Calculated properties

## trigonal InGeP in P3m1, (0001)-plane biaxial strain: +0.75%
SG4 results
E(ε) − E(0): 1.047 meV/atom
mean in-plane normal stress in the tension-positive convention: 0.994 GPa

## InGa3Al2As2Sb4 in P1, +1% uniaxial strain along [010]
DFT-r2SCAN results
E(ε) − E(0): 0.755 meV/atom
σ_uniaxial (tensile > 0): 0.903 GPa

## La2Pt3Ag3 in Amm2, +3.6% biaxial strain in the (001) plane, other dimensions held
PET-OMat-S (machine-learned potential) results
E(ε) − E(0): 31.57 meV/atom
mean in-plane normal stress in the tension-positive convention: 5.920 GPa

## tetragonal Al₃Ni₂Cr in P4/mmm, (001)-plane biaxial strain: -1%
MACE-MPA-0 (machine-learned potential) results
remark: not the ground state
E(ε) − E(0): 0.584 meV/atom
mean in-plane normal stress in the tension-positive convention: -0.692 GPa

## monoclinic SnGe₂SeTe₂ in Cm, uniaxial strain ∥ [010]: -0.75%
DFT-PBEsol results
E(ε) − E(0): 0.342 meV/atom
σ_uniaxial (tensile > 0): -0.506 GPa

## rhombohedral ordered AsGaS₁.₅Te₁.₅ in R3m, (0001)-plane biaxial strain: +1%
r2SCAN+rVV10 results
E(ε) − E(0): 1.322 meV/atom
mean in-plane normal stress in the tension-positive convention: 1.004 GPa

## rhombohedral TaBiBa₂O₆ in R3̄, +1.2% [11̄00]/[0001] shear strain
CHGNet 0.3.0 (machine-learned potential) results
E(ε) − E(0): -0.159 meV/atom
tangential stress: 0.197 GPa

## USn in R-3m, +2.4% uniaxial strain along [0001]
DFT (LDA) results
remark: doubtful
E(ε) − E(0): 7.342 meV/atom